Calculated properties

We ran RPBE on a (110)-oriented surface of HgCo2Ti (Fm-3m, no. 225) (6.4 Å thick layer) (remark: doubtful: it includes the strain energy of another functional's geometry) and found that its surface energy γ is 1.81 J m-2.
We ran LDA on a (11-20)-oriented surface of CoIr (R-3m, no. 166) (6.5 Å thick layer) and found that its surface energy γ is 3.26 J m-2.
When a (111)-oriented surface of NiAl3 (Pm-3m, no. 221) (8.9 Å thick layer) is calculated with PBEsol (remark: doubtful: it includes the strain energy of another functional's geometry), the surface energy γ is 0.85 J m-2.
When a (100)-oriented surface of t-hafnia (10.7 Å thick layer) is calculated with revPBE (remark: doubtful: it includes the strain energy of another functional's geometry), the surface energy γ is 0.79 J m-2.